DFT results

[DD-r²SCANH] C₆N₁₆ (space group P6₃/m): energy by which the lowest direct gap exceeds the band gap with the DD-r2SCANH functional = 0.00 eV
[DD-r²SCANH with spin-orbit coupling] WZ GaAs: energy by which the lowest direct gap exceeds the band gap with the DD-r2SCANH functional = 0.00 eV